Calculated properties

Bi₂GeSe₅ in P2₁/c, monoclinic | r2SCAN+rVV10 | V/N 29.8 A^3/atom
F₇GaPd in Immm, orthorhombic | r2SCAN+rVV10 | V/N 11.8 A^3/atom
MgMoO3 in Pnma | r2SCAN+U | V/N 10.7 A^3/atom
Zr2Co2NiCuAl2 in P-4m2, no spin | r2SCAN | V/N 14.1 A^3/atom